formula & space group & system & theory & remark & result \\
\hline
Li7NbO6 & R3 & W on Nb's site, in the growth that favours it most & r2SCAN with HSE06 band edges & The perfect crystal gains by a distortion that a defect or a carrier set off in another calculation, so it is probably unstable at 0 K, and these numbers are for the undistorted form & formation energy for EF in the middle of the band gap -0.55 eV \\
CuIn₄Ir & No. 140 & Mössbauer hyperfine parameters of 193Ir & r2SCAN & - & ΔEQ(Ir) 0.25 mm/s \\